{"formula": "amorphous In2O3", "case": "O atom (bonded to 3 In; 3.44 Å from the defect) at an O vacancy (charge +2; the missing O was bonded to 3 In; nearest metals In at 2.2 Å, In at 2.4 Å, In at 2.6 Å, In at 3.0 Å and In at 3.4 Å)", "xc": "HSE06 on r2SCAN geometries", "remark": "such values missed their lab check; a learned potential made the glass", "¹⁷O quadrupolar coupling constant C_Q [MHz]": 4.28}
{"formula": "bare monoclinic HfO2(-111)", "case": "Cl atom (in Cl3Ge; bonded to Ge) of reacted GeCl4 (split into Cl3Ge (on Hf and O) and Cl (on Hf)), coverage 0.76 per nm²", "xc": "r2SCAN ΔSCF on r2SCAN+rVV10 geometries", "remark": "its lab check passed, but had no case like this; other products may be lower", "Cl 2p3/2 core-level binding energy (CLBE, from the surface's pre-adsorption vacuum level, aligned to one measured peak) [eV]": 205.64}
{"formula": "wurtzite GaN", "sg": "P63mc", "case": "Be on Ga's site next to Fe on Ga's site, charge -1, spin 5/2, about C1 symmetry, nucleus: Ga with 4 N at 1.94 to 1.96 Å, 3.21 Å from the atom with the most spin, mean of 2 alike", "xc": "DD-PBE0 on HSE06 geometries", "remark": "the isotropic part lacks core polarization", "gallium-69 contact hyperfine constant [MHz]": 6.67, "anisotropic part (A∥ − a_iso)/2 of the ⁶⁹Ga hyperfine interaction [MHz]": 0.91}
{"formula": "CHOH adsorbate on Ru(10-15) predosed with 1.2 dmpd per square nanometre", "case": "1.69 nm² cell, dmpd: 2,4-dimethylpentadienyl", "xc": "rev-vdW-DF2", "q_Bader(ads) [e]": -0.31, "ΔΦ_ads [eV]": 0.08, "highest harmonic vibrational frequency of the adsorbate [cm^-1]": 3322}